Simulation summary

Compound	Space group	System	Functional	Energy relative to the P222 ordering [meV per atom]
CuAgZnBr<sub>4</sub>	P1, triclinic	P1 site ordering, fraction of unlike pairs = 50%	GGA-PBEsol	18.10